DFT results

We ran DFT-LDA on a two-dimensional crystal of orthorhombic ScGeTe<sub>4</sub> (Cmc2<sub>1</sub>) (1-layer slab) and found that its workfunction is 5.09 eV.

When a neutral C vacancy (site 7 of 7) in Hf3TaNb3C7 (Cm) (42-atom cell) is calculated with HSE, the density of electronic states g(E) within roughly 0.4 eV on either side of the Fermi level is 0.215 states/eV per atom.